{"formula": "Ti13C8Bi8", "sg": "P3m1", "xc": "a learned potential, on a structure that the potential relaxed and DFT didn't", "equilibrium volume V0 from ML force field relaxation only (no DFT relaxation) [Å³/atom]": 16.79, "MLFF formation energy E_form of the MLFF-optimised structure without DFT re-optimisation [eV/atom]": -0.556, "energy relative to competing phases from a machine-learning potential, on a geometry optimized with the potential but not with DFT [meV/atom]": 59}